Calculations on RhCo2Sn (P4/mmm) with DFT (r2SCAN) yield a lowest optical phonon at the zone centre (negative if imaginary) of 116.5 cm⁻¹.